First-principles data

Crystal & Space group & System & Theory & Remark & Result \\
\hline
elemental silicon & Fd$\bar{3}$m, #227 & decohesion at a (111) layer of tellurium atoms substituting for silicon, 1.95 Te atoms/nm² (1 per 4 primitive surface cells), charge-neutral supercell, cleaved between atomic layers 2.36 Å apart & HSE06 on r2SCAN geometries & not checked against measurements; may depend on the slab's thickness; less certain, as the guest may lift the face's reconstruction & E$_{seg}$ per Te atom (bulk → relaxed cleavage surface, negative values weaken cohesion) -3.08 eV; change in relaxed work of separation ΔW$_{sep}$/W$_{sep}$,0 relative to the pure crystal -31.5 %; ideal work of separation to form two relaxed surfaces 2.10 J m-2 \\
bare Mo(110) slab & - & C atom (in C5H13O2Si; bonded to 3 H and C) of reacted Si(nPr)(OMe)3 (split into C5H13O2Si (on Mo) and CH3O (on Mo)), adsorbed at a surface density of 0.65 × 10¹⁴ per cm² & PBEsol ΔSCF on r2SCAN+rVV10 geometries & not checked against measurements; other products may be lower & core-level C 1s binding-energy shift (relative to C bonded to 3 H and C in gaseous Si(nPr)(OMe)3, after adding the adsorbate-free surface's work function) -0.89 eV \\
otherwise clean Ge(001)-2×1 in which the first atom's dimer partner is one Sn atom & - & reaction H* + H* → H2(g) (recombinative desorption) at neighbouring atoms of two dimers in one row (Ge-H and Ge-H), 2.56 nm² simulation cell & r2SCAN+rVV10 & - & E$_{ZPE}$(TS) − E$_{ZPE}$(initial state) -0.11 eV; zero-point vibrational energy (ZPVE) correction to the reaction energy for forming the separated products -0.13 eV \\
decomposition of adsorbed CH$_{2}$NH$_{2}$ to adsorbed CH$_{2}$NH and adsorbed H on silicon-terminated TiSi(210) (indexed with b < c < a) & - & - & r2SCAN+rVV10//rev-vdW-DF2 & the same calculation in rev-vdW-DF2 missed its lab check & transition-state energy relative to the adsorbed reactant 1.22 eV \\
anatase (titanium(IV) oxide) & - & Cu$_{\mathrm{Ti}}$ defect, charge -2, spin 1/2, about C2v symmetry, nucleus: Ti with 6 O at 1.86 to 2.01 Å, 3.71 Å from the atom with the most spin, mean of 2 alike & HSE06 & - & Voronoi atomic spin population ρ 0.011 electrons; N$_{s}$↑ − N$_{s}$↓ in the atom's PAW sphere 0.001 electrons; p-projected spin magnetization within the atom's PAW sphere 0.001 electrons; d-orbital spin population in the atom's PAW sphere 0.012 electrons \\
Ga$_{2}$O$_{3}$ in the amorphous state & - & O atom (neighbours Ga at 1.86 Å (which has 4 O), Ga at 1.90 Å (4 O), Ga at 1.94 Å (5 O)), quenched structure 4, no defects, broadening of 1 eV, energy axis shifted so the ZnO peak matches experiment & LAK with a full core hole on r2SCAN geometries & such values missed their lab check; a learned potential made the glass & O K-edge absorption onset at a cross section of 0.25 Mb 533.23 eV; absorption-weighted mean photon energy ⟨E⟩ at the O K edge from 528 to 548 eV 538.36 eV; energy of the 1st of 2 peaks in the oxygen K-edge X-ray absorption spectrum 534.7 eV; O K-edge absorption peak energy (2nd of 2 peaks) 537.2 eV \\
the reaction CH2CHCHCH2* → CH2CHCHCH* + H* on Rh(111) & - & - & rev-vdW-DF2 & this method missed its lab check & transition-state energy relative to the adsorbed reactant 0.50 eV; E$_{a}$,app (from the gas-phase reactant) -1.82 eV \\
V_O defect in the interface region of a-HfO$_{2}$ on a-InGaZn$_{4}$O$_{7}$ & - & distance to interface 2 = 6.6 Å, in a-InGaZn$_{4}$O$_{7}$, nearest neighbors 1 × Ga, 1 × In, 2 × Zn & TASK & one site in one model; one charge is only metastable; the glass itself may hold the carrier; a lower structure may be missing; the same calculation in HSE06 missed its lab check & defect level (+2/+1) above E$_{V}$ of a-InGaZn$_{4}$O$_{7}$ 2.28 eV \\
the gas-phase reaction SiCl3(CH2CH2CH3) + Si(OH)(OSiH3)3 → SiCl2(OH)(CH2CH2CH3) + SiCl(OSiH3)3 & - & second reactant: a molecular model of a lone silanol; surface modeled: silica & transition-state theory with Eckart tunneling on ωB97M-V//ωB97X-D3(BJ) & not checked against measurements; part of the path wasn't followed, so the barrier may be higher; a lower saddle may exist & common logarithm of the high-pressure limiting rate coefficient in cm³ molecule⁻¹ s⁻¹ at 100 °C -29.1; common logarithm of the high-pressure limiting rate coefficient in cm³ molecule⁻¹ s⁻¹ at 200 °C -26.8; common logarithm of the high-pressure limiting rate coefficient in cm³ molecule⁻¹ s⁻¹ at 300 °C -25.2; common logarithm of the high-pressure limiting rate coefficient in cm³ molecule⁻¹ s⁻¹ at 400 °C -24.0 \\
wurtzite GaN with Sc on 16.7% of the cation sites, with the dopants confined to every second basal plane & - & stress-free, Ga40Sc8N48 cell, lowest unconstrained path found for polarization reversal in 48 formula units & r2SCAN+rVV10 & - & transition-state volume per cation 24.13 Å3; (c/a)_TS 1.631; calculated band gap (at the transition state) 2.3 eV \\
neutral Fe atom interacting with a neutral As atom in vacuum & - & unrestricted formalism, lowest electronic state obtained & scalar-relativistic r2SCAN & - & expectation value of the total spin-squared operator S² at r = 0.6 Å 0.76; expectation value of the total spin-squared operator S² at r = 0.7 Å 3.76; expectation value of the total spin-squared operator S² at r = 0.8 Å 3.75; expectation value of the total spin-squared operator S² at r = 0.9 Å 3.76; expectation value of the total spin-squared operator S² at r = 1 Å 3.76; expectation value of the total spin-squared operator S² at r = 1.1 Å 0.75 \\
WSi2 & I4/mmm & Na on Si's site, rich limits set by the pure elements or spontaneous vacancies, ignoring other compounds & PBEsol on r2SCAN geometries & not checked against measurements; may not be converged with the cell's size & dissolution energy of Na from bulk Na (W-rich) 2.93 eV; dissolution energy of Na from bulk Na (Si-rich) 3.60 eV \\
RuCl2(CO)3 on Al-terminated RuAl(100) & - & - & rev-vdW-DF2 & some starts fell apart, so it may be short-lived & nearest surface Al distance from adsorbate Ru 2.78 Å; nearest surface Al distance from adsorbate O 2.10 Å; nearest surface Al distance from adsorbate Cl 2.33 Å; longest Ru-C bond length in the adsorbate 1.98 Å; longest C-O bond length in the adsorbate 1.20 Å; longest Ru-Cl bond length in the adsorbate 2.59 Å \\
a-HfO$_{2}$ slab with 6.7 surface OH per nm² & - & reaction O-[C6H11]* + MoO2Cl2 → O-MoOCl2(O[C6H11])* at a full inhibitor layer of 3-hexyne (bound by hexyne + H* → C6H11*; 2.5 per nm²), in-plane cell area 1.19 nm², pressure of the gas 10 Pa & transition-state theory on r2SCAN+rVV10 & not checked against measurements; from a constrained structure, not a true saddle; one patch of a glass that a learned potential made; with estimated vibrations & log10 of the net rate per site in s⁻¹ at 250 °C, ignoring competing reactions -9.7; log10 of the net rate per site in s⁻¹ at 400 °C, ignoring competing reactions -7.7; log10 of the net rate per site in s⁻¹ at 550 °C, ignoring competing reactions -6.8 \\
nickel monosilicide & Pnma, #62 & random distribution of interstitial carbon, 6.2 per 100 host lattice sites, initially placed at the site picked by a machine-learned interatomic potential & r2SCAN on PBEsol geometries & the interstitials may not be on their most stable site; many defects may have changed form on relaxing; a cell changed shape, which a film might not allow & approximate Ni share of the projected DOS at the Fermi level 80 %; approximate Si share of the projected DOS at the Fermi level 17 %; approximate C share of the projected DOS at the Fermi level 3 % \\
loss of one I atom from adsorbed AlI$_{2}$ to the surface, forming AlI* and I*, on Al-terminated CuAl$_{2}$(001) (θ phase) & - & - & harmonic transition-state theory on RPBE//rev-vdW-DF2 & - & log₁₀ of the forward rate constant k$_{f}$ (s⁻¹) at 200 °C 9.5; log₁₀ of the forward rate constant k$_{f}$ (s⁻¹) at 300 °C 10.1; log₁₀ of the forward rate constant k$_{f}$ (s⁻¹) at 400 °C 10.4; lg(k$_{rev}$/s⁻¹) at 300 °C, site-normalised, unit coverages 11.3 \\
CH$_{3}$NH* → CH$_{3}$N* + H* on C49 TiSi$_{2}$(021) (Si-terminated, a < c < b setting) & - & - & harmonic transition-state theory on rev-vdW-DF2 & this method missed its lab check on barriers & log₁₀ of the forward rate constant k$_{f}$ (s⁻¹) at 200 °C 3.1; log₁₀ of the forward rate constant k$_{f}$ (s⁻¹) at 300 °C 4.9; log₁₀ of the forward rate constant k$_{f}$ (s⁻¹) at 400 °C 6.1; lg(k$_{rev}$/s⁻¹) at 300 °C, site-normalised, unit coverages 4.0 \\
cobalt disilicide & Fm$\bar{3}$m, #225 & glide on (111) with slip vector 1/2[1$\bar{1}$0], interplanar spacing at the slip plane 1.54 Å, 3% compressive strain normal to the slip plane, work against the constant normal stress included & RPBE on r2SCAN geometries & not checked against measurements & γ$_{usf}$ with in-plane atomic positions held fixed and relaxation along the plane normal 1568 mJ/m² \\
gaseous SnH3(OiPr) & - & name: trihydrido(isopropoxo)tin & ωB97M-V without VV10//ωB97X-D3(BJ) & - & dipole moment μ 1.30 D \\
amorphous AlN & - & reaction Al-N + H2 → Al-H + H-N of one molecule with one Al-N bond, at one 1.79 Å bond picked for a low product, with the attacked Al bonded to 4 N, and the leaving N to 3 Al at angles of 107° and 136° to the bond & PBE0-D3(BJ) on r2SCAN+rVV10 geometries & a learned potential made the glass & calculated band gap at Γ of the host cell before the molecule is added 4.14 eV; calculated Γ-point band gap of the supercell in the pre-reaction complex 4.22 eV \\
neutral Rb atom interacting with a second neutral Rb atom in vacuum & - & lowest state found, impact parameter b = 0, vs. E$_{cm}$ & scalar-relativistic ωB97M-V & not checked against measurements & minimum interatomic separation R$_{min}$ in a collision at 1000 eV 0.630 Å; minimum interatomic separation R$_{min}$ in a collision at 3000 eV 0.4471 Å \\
HfSi & Pnma & Si vacancy & PBEsol + transition-state theory with r2SCAN vibrations & the same calculation in r2SCAN missed its lab check on diffusion in compounds & log10 D$_{d}$ ∥ b (defect diffusivity in cm²/s, T = 300 °C) -10.1 \\
Y-doped monoclinic ZrO$_{2}$ (P21/c) with Y on 12.5% of cation sites and charge-compensating vacancies on 3.12% of O sites & - & fully relaxed Zr$_{28}$Y$_{4}$O$_{62}$ supercell, one special quasi-random structure & PBEsol & - & min(a$_{pc}$, b$_{pc}$, c$_{pc}$) 5.175 Å; intermediate-length cell edge in the pseudocubic setting 5.222 Å; length of the longest pseudocubic cell edge 5.324 Å \\
Ru(0001) (clean surface) & - & reaction Hf(MeCp)2Me(OMe) → Hf(MeCp)2(OMe)* + Me* (Hf(MeCp)2Me(OMe) = methoxo(methyl)bis(methylcyclopentadienyl)hafnium) at a full inhibitor layer of butanal (bound by butanal → C4H7O* + ½ H2; 3.8 per nm²), 1.57 nm² periodic slab model & r2SCAN+rVV10 & not checked against measurements & apparent barrier (transition state vs. separated reactants) 0.78 eV; activation barrier relative to the adsorbed state 1.63 eV; ΔE‡ shift of the TS level by the inhibitor (inhibited − uninhibited, best site on each) 2.49 eV \\